Calculated properties

| crystal | case | theory | remark | C_Q(⁷¹Ga) [MHz] |
|---|---|---|---|---|
| amorphous In-Ga oxide (In:Ga = 1:1) | Ga atom (bonded to 4 O at 1.82 to 1.86 Å), defect-free, quenched sample 7 | r2SCAN with semicore states | such values missed their lab check; a learned potential made the glass | -12.9 |